Mn3RuGe4 (R3), at 4 GPa; optB86b-vdW; density of states within about 0.2 eV of the Fermi level: 0.577 states/eV per atom; spin polarisation near the Fermi level: -18.69 %; largest spin moment on one atom: 2.299 μB
MnP-type platinum monogermanide, under biaxial strain of -1.2% in the (001) plane; DFT (PBEsol); density of states within about 0.2 eV of the Fermi level: 0.251 states/eV per atom; energy relative to the unstrained cell: 3.501 meV/atom; mean in-plane stress, positive in tension: -2.879 GPa
K2IrF6 (P-3m1); DFT (PBEsol); density of states within about 0.2 eV of the Fermi level: 0.754 states/eV per atom; spin polarisation near the Fermi level: -98.43 %; largest spin moment on one atom: 0.690 μB
Ag2Cu2PF (P4mm), at 15 GPa; AM05; density of states within about 0.2 eV of the Fermi level: 0.236 states/eV per atom
CGeSnTi (#25); DFT (PBE); density of states within about 0.2 eV of the Fermi level: 0.592 states/eV per atom; mean Fermi velocity: 3.722 10⁵ m/s
Mg2Zr (#227), keeping the CeMg2 lattice; DFT (PBEsol); density of states within about 0.2 eV of the Fermi level: 1.905 states/eV per atom
Hf3Se4Te2 (#156); DFT (LDA); density of states within about 0.2 eV of the Fermi level: 0.215 states/eV per atom
Ag3Ga4 (#38); DFT (r2SCAN); density of states within about 0.2 eV of the Fermi level: 0.302 states/eV per atom
PdSi4Ti3 (#6); PBEsol+SOC; density of states within about 0.2 eV of the Fermi level: 0.685 states/eV per atom
hcp aluminum (#194); DFT (PBEsol); density of states within about 0.2 eV of the Fermi level: 0.409 states/eV per atom; mean Fermi velocity: 15.09 10⁵ m/s
ordered W0.5Mo0.5Sb (#187); DFT (PBE); density of states within about 0.2 eV of the Fermi level: 0.515 states/eV per atom; mean Fermi velocity: 4.983 10⁵ m/s
BN2Sb (#160), keeping the AlBN2 lattice; vdW-DF-C09; density of states within about 0.2 eV of the Fermi level: 0.140 states/eV per atom